Calculated properties

Formula, Symmetry, System, Theory, Remark, Result
gas-phase dissociative ionization e⁻ + RuH(hfac)(CO)2 → RuH(CO)2⁺ + hfac + 2 e⁻, -, hfac: hexafluoroacetylacetonato, r²SCAN-D4//ωB97X-D3(BJ), not checked against measurements, thermochemical threshold E_th(0 K) 12.36 eV
B4 ZnO, -, "Na-Ag pair (NaZn–AgZn), charge -1, Cs symmetry, atom: the defect's Na, with 4 O as neighbours", PBEsol at r²SCAN's lattice, -, highest local vibrational mode (LVM) frequency with only this atom allowed to move 280 cm-1
"In_Si in CoSi2(110) (Co/Si-terminated, site depth 1.9 Å)", -, -, rev-vdW-DF2, this method missed its lab check on pure metals, "ΔE_sub (In from InH3(g) − 3/2 H2(g), Si to Si(s)) -0.19 eV; segregation energy E_seg with respect to the same type of site at a depth of 3.8 Å (negative if this site is favoured) 0.02 eV"
a single Mg adatom at a B step (with a triangular microfacet) of Al(111), -, -, DFT (PBEsol), the same calculation in r2SCAN+rVV10 missed its lab check on metal adatoms, "adsorption energy of the adatom attached to the step from the lower terrace, free-atom reference (negative = bound) -1.696 eV"
corundum-type Ga2O3, -, "substitutional Fe impurity at the Ga site (FeGa), defect charge +2, spin moment 3 μ_B, concentration 1·10²⁰ cm⁻³, neglecting scattering by free electrons and holes", HSE06 (partly with r²SCAN force constants) + T-matrix and Boltzmann transport, the same calculation in r2SCAN missed its lab check on dopants that give free carriers; leaves out scattering by the defect's spin or reorientation, mean phonon-defect scattering rate at 1.5 THz (mass perturbation only) 0.010 ns⁻¹; mean phonon-defect scattering rate at 2 THz (mass perturbation only) 0.035 ns⁻¹; mean phonon-defect scattering rate at 3 THz (mass perturbation only) 0.24 ns⁻¹; mean phonon-defect scattering rate at 4 THz (mass perturbation only) 1.5 ns⁻¹; mean phonon-defect scattering rate at 6 THz (mass perturbation only) 4.2 ns⁻¹; mean phonon-defect scattering rate at 8 THz (mass perturbation only) 6.0 ns⁻¹
zinc-blende InP, F-43m, "Si-Mg pair (SiIn–MgIn), charge 0, Cs symmetry, local vibrational mode: the 2nd highest of 12 found about its light atoms", PBEsol at r²SCAN's lattice, further local modes may be missing, harmonic frequency calculated in the 64-atom host supercell with one k-point 399 cm-1
OH-terminated m-ZrO2(-111) (4.5 bridging OH nm⁻²), -, "surface Zr atom (bonded to 6 O; 1.3 Å below the adsorbate-free surface's top heavy atom) beside intact adsorbed GaMe3, coverage 0.75 × 10¹⁴ cm⁻²", PBEsol ΔSCF on r²SCAN+rVV10 geometries, "its lab check passed, but had no case like this; a bond of the surface opens; less sure, as electrons probably drifted into a level that the hole pulls down; less sure for a transition metal in a compound", Zr 3d5/2 CLS relative to the substrate component 0.33 eV
Ta(110)-supported Nb6 cluster, -, "lowest-energy structure found, unreacted with the surface", r²SCAN+rVV10, this method missed its lab check, "E_b/n relative to isolated adatoms (positive = attractive) 0.60 eV; single-atom removal energy, referenced to an isolated adatom on the surface 0.83 eV; ΔE per atom relative to bulk metal 0.34 eV; E_bind per atom, free-atom reference (positive = stable) 6.42 eV; fragmentation energy into adsorbed clusters of 4 and 2 atoms 1.05 eV; fragmentation energy into adsorbed clusters of 3 and 3 atoms 1.11 eV"
amorphous GaZnO_x (Ga/Zn = 1/2), -, "O atom (bonded to 1 Ga and 3 Zn; to 4 Zn without the defect; 3.80 Å from the defect) at interstitial H (charge -1; as a hydroxyl; nearest metals Ga at 2.4 Å, Ga at 2.6 Å, Zn at 2.6 Å, Zn at 2.8 Å and Zn at 3.0 Å)", HSE06 on r²SCAN geometries, "such values missed their lab check; a learned potential made the glass; metals trap two of the electrons, and in HSE06 such forms are almost never as stable as charge +1", ¹⁷O C_Q -1.79 MHz
zinc-blende ZnSe, F-43m, "P on Se's site, charge -1, no free-carrier scattering, 1e20 defects/cm³", r²SCAN + T-matrix and Boltzmann transport, this method missed its lab check on dopants that give free carriers; the defect's scattering is probably a little low, phonon thermal conductivity k_ph at 300 K for a Casimir length of 20 nm 3.83 W/(m·K); phonon thermal conductivity k_ph at 300 K for a Casimir length of 100 nm 7.51 W/(m·K); phonon thermal conductivity k_ph at 300 K for a Casimir length of 1000 nm 12.6 W/(m·K)
In segregated to the coincidence interface between Mo(001) and TiN(001), -, "substitutional solute on the Mo sublattice at 1.2 Å from the interfacial plane, 0.79 nm² per solute, 8:9 supercell matching, rotation 45°, in-plane strain in TiN of -0.7% and -0.7%", DFT (r2SCAN), "not checked against measurements; an idealized interface, with no sites tried inside the TiN", "solute binding energy relative to a substitutional site in bulk Mo, negative if bound -0.63 eV"
YAG (Y3Al5O12), -, "substitutional Re impurity at the Al site (ReAl), substitutional site 16a, coordination number 6 with O ligands, mean bond length at the site 1.92 Å", DD-RSH-CAM, the carriers may be the host's own; a charge may not be stable; a further charge may be stable, q_max (stable charge states) 4 e
OH-terminated α-cristobalite SiO2(101) with 4.9 OH nm⁻² as single silanols, -, "reaction O-SiMe2(OMe)* + H2O → O-SiMe2(OH)* + MeOH (co-reactant's ligand exchange; following O-H* + SiMe2(OMe)2 → O-SiMe2(OMe)* + MeOH; the grafted Si is bonded to one O of the surface), computational cell spanning 1.63 nm^2", transition-state theory on HSE06-D3(BJ)//r²SCAN+rVV10 with a CCSD(T) cluster correction, r2SCAN+rVV10 missed its lab check on barriers; a higher saddle may lie on the way, log_10 k(300 °C) for barrier crossing by the adsorbed reactant (k in s⁻¹) -0.9; log_10 k(400 °C) for barrier crossing by the adsorbed reactant (k in s⁻¹) 0.9
HfBr* -> Hf* + Br* on Hf/N-terminated HfN (100), -, -, RPBE//rev-vdW-DF2, -, transition-state energy relative to the adsorbed reactant 0.65 eV
diffusion of the pair of substitutional S and a vacancy on Si sites along the coincidence interface of tetragonal MoSi2(110) with N-terminated TiN(111), -, "4:9 heterointerface supercell, azimuthal angle 0.1°, misfit strain of 0.9% and 0.6% accommodated in TiN", RPBE, the same calculation in r2SCAN missed its lab check; an idealized interface, segregation energy relative to the same defect in bulk MoSi2 (negative = favourable) -1.35 eV
CH3OH on CH2CHCH2-precovered Ir(111) (2.9 CH2CHCH2/nm²), -, periodic surface cell of 1.03 square nanometres, optB88-vdW//rev-vdW-DF2, the same calculation in rev-vdW-DF2 missed its lab check on clean surfaces; it binds differently on the clean surface, change in E_ads with respect to the pristine surface (positive = less strongly bound) 0.16 eV
perovskite SrZrO3 with 1 Nb for Zr and 1 N for O in 8 formula units, -, "lowest arrangement found, stress-free, space group P1, pseudocubic axes a ≤ b ≤ c", r²SCAN+rVV10, "this method missed its lab check; the cell is polar, so this may be a frozen ferroelectric's response", polar soft-mode frequency ω_SM along a 120 cm-1; soft phonon frequency for polarization along b 202 cm-1; frequency of the c-polarised soft phonon 216 cm-1; soft-mode dielectric strength normalised to the sum over all polar phonons (E ∥ a) 0.17; relative contribution of the soft mode to the lattice dielectric constant along b 0.19; proportion of the ionic dielectric response along c arising from the soft phonon 0.15
orthorhombic Ta3N5, -, "substitutional Ba impurity at the Ta site (BaTa), 4c Wyckoff site, 6 N neighbors, mean distance 2.08 Å", r²SCAN with HSE06 band edges, -, (+/-) transition level above the valence band 1.15 eV; (+/-) transition level below the conduction band 1.12 eV; (-/3-) transition level above the valence band 1.17 eV; (-/3-) transition level below the conduction band 1.10 eV
single silver atom substituted into the molybdenum lattice 4.6 Å beneath the (100) face, -, -, rev-vdW-DF2, this method missed its lab check on pure metals, E_f(Ag_Mo) with respect to solid Ag and Mo 2.00 eV
WSi2, I4/mmm, "H trapped at a vacancy of W, H next to 1 Si, including the vacancy's formation, H taken from H2 gas, removed W referred to the pure element", RPBE on rescaled r²SCAN geometries, not checked against measurements; vacancy energies converge slowly with the cell's size in this crystal, solution energy E_sol excluding zero-point energy 3.69 eV; solution energy E_sol with r²SCAN ZPE 3.73 eV
"iron interstitial in hydrogenated silicon nitride glass (SiN:H), 20 at.% hydrogen", -, "q = +3, midgap Fermi level, mean over the most stable site in each supercell", DFT (r2SCAN), not checked against measurements; the glass is a bond-switching model; the guest binds to a flaw of the glass in some cells, solution energy with respect to elemental bulk Fe 5.78 eV; solution energy relative to a free Fe atom 1.15 eV
individual Pt adatom on Cu(111) at +1.5% (tensile) in-plane biaxial strain, -, -, DFT (PBEsol), the same calculation in r2SCAN+rVV10 missed its lab check on metal adatoms, adsorption energy relative to the free atom (negative = bound) -4.947 eV
unsupported (100) nanosheet comprising 6 cationic layers of orthorhombic Pca21-ZrO2, -, "1×2 surface cell, polar axis c, bare, 1 Ta and 1 N replacing Zr and O respectively per 51 Å² cell, dopants one cation layer beneath the surface", LDA on r²SCAN+rVV10 geometries, the same calculation in r2SCAN+rVV10 missed its lab check; the doped film is only metastable; the doped film is only metastable with the dopants in the middle, "segregation energy from the film center, negative if favorable -0.162 eV per Ta"
Si adatom on V(110), -, -, r²SCAN+rVV10, this method missed its lab check on barriers; the slab's magnetism may be an artefact, lowest-barrier direction's hop activation energy 0.370 eV
clean α-Al2O3(0001) surface, -, "band of the antisymmetric C-H stretch of CH3 bonded to Si (mixed with the antisymmetric C-H stretch of CH3 bonded to N; 4 modes per cell) at the reacting site after the step SiMe2(NMe2)2 → SiMe2(NMe2)* + NMe2*, slab model with a cell area of 1.4 nm²", rev-vdW-DF2, "not checked against measurements; other bonds also changed, which the equation doesn't show; the product may have lower forms", "infrared intensity I_⊥ (per cell, field perpendicular to the surface plane) 13 km/mol"
"(100) surface of Si0.5Ge0.5 with each dimer capped by OH at silicon and H at germanium, the groups alternating sides along the row", -, "F atom (bonded to Si of the surface; one of 2 alike) of reacted F2 (split into 2 × F (on Si)), coverage 0.82 × 10¹⁴ cm⁻²", HSE06 ΔSCF on r²SCAN+rVV10 geometries, not checked against measurements; one random arrangement of the alloy; other products may be lower, "BE(F 1s) − BE(F 1s, F bonded to F in F2 gas) -6.15 eV"
wurtzite AlN, -, "Zr-Y pair (ZrAl–YAl), charge 0, spin 1/2, about Cs symmetry, nucleus: Al with 4 N at 1.86 to 1.90 Å, 3.21 Å from the atom with the most spin, mean of 2 alike", PBEsol on HSE06 geometries, "the sign means little, as η is near 1", quadrupole coupling constant C_Q(²⁷Al) 2.04 MHz
gaseous Mo(C4H6)(CO)2, -, name: (butadiene)dicarbonylmolybdenum, G0W0@ωB97X-D3(BJ)//ωB97X-D3(BJ), not checked against measurements, "binding energy of occupied level 1, counted from the highest, with levels of like energy grouped 7.3 eV; binding energy of occupied level 2, counted from the highest, with levels of like energy grouped 7.5 eV; binding energy of occupied level 3, counted from the highest, with levels of like energy grouped 8.3 eV; binding energy of occupied level 4, counted from the highest, with levels of like energy grouped 10.1 eV; binding energy of occupied level 5, counted from the highest, with levels of like energy grouped 11.7 eV; binding energy of occupied level 6, counted from the highest, with levels of like energy grouped 13.2 eV"
gaseous SiH2(thf), -, name: dihydrido(tetrahydrofuran)silicon, G0W0@ωB97X-D3(BJ)//ωB97X-D3(BJ), -, "binding energy of occupied level 1, counted from the highest, with levels of like energy grouped 7.5 eV; binding energy of occupied level 2, counted from the highest, with levels of like energy grouped 10.5 eV; binding energy of occupied level 3, counted from the highest, with levels of like energy grouped 11.8 eV; binding energy of occupied level 4, counted from the highest, with levels of like energy grouped 13.1 eV; binding energy of occupied level 5, counted from the highest, with levels of like energy grouped 13.2 eV; binding energy of occupied level 6, counted from the highest, with levels of like energy grouped 13.6 eV"
antipolar orthorhombic (Pbca) HfO2 with N on 3.12% of the anion sites and compensating vacancies on 1.56% of the O sites, -, "clamped to the polar phase's (111) plane at -2% biaxial strain, in its own lowest orientation, Hf32O61N2 cell", r²SCAN+rVV10, not checked against measurements, smallest pseudocubic lattice constant 4.959 Å; middle pseudocubic lattice parameter 5.038 Å; largest of the three pseudocubic cell lengths 5.180 Å
"OH/Si(111) at full coverage, one OH per surface Si atom", -, "recoil ejection of Si from the surface, outward normal kick of 13.62 eV, Si site with 4 Si-Si bonds to the surface, 2.92 Å down from the uppermost atom, 1.15 nm² surface cell at 0 K, one trajectory", r²SCAN molecular dynamics, -, site-projected magnetic moment of the Si (atomic spheres) at 52.84 fs 0.25 μB; site-projected magnetic moment of the Si (atomic spheres) at 64.84 fs 0.42 μB; site-projected magnetic moment of the Si (atomic spheres) at 79.84 fs 0.48 μB; site-projected magnetic moment of the Si (atomic spheres) at 97.84 fs 0.53 μB; site-projected magnetic moment of the Si (atomic spheres) at 120.34 fs 0.56 μB
Ru(0001) fully covered with fcc-site H, -, "C atom (in C8H23N2Si; bonded to 3 H and C; 3.9 Å above the adsorbate-free surface's top heavy atom; one of 2 alike) of reacted SiH2(NEt2)2 (turned into C8H23N2Si (with H from the slab, on Ru)), coverage 0.63 × 10¹⁴ cm⁻²", r²SCAN+rVV10, other products may be lower, bonded C–H distance 1.09 Å; bond distance R(C–C) 1.52 Å